At the r²SCAN on r²SCAN+rVV10 geometries level, a surface Ge atom (bonded to 3 Ge; 0.7 Å below the surface's top heavy atom; one of 3 alike) of bare Ge(111), with adatoms and rest atoms (2×2) (remark: the real surface's full reconstruction is left out) shows a Bader charge of Ge (ground state) of 0.08 e and a Bader charge of Ge (with the core hole, counting its charge) of -0.16 e.